Simulation summary

Crystal  Case  Functional  Remark  Energy relative to the mean of the two neighbouring charge states (positive if this form is never stable) [eV]
amorphous InGaZnO4 quenched at 3 K/ps  O vacancy holding one H (charge 0; as H on metal; the missing O was bonded to 1 In, 1 Ga and 2 Zn; nearest metals Ga at 1.8 Å, Zn at 2.1 Å, In at 2.4 Å, Zn at 2.5 Å and Ga at 3.5 Å)  HSE06  not checked against measurements; a learned potential made the glass; it may ionize in a larger cell  0.85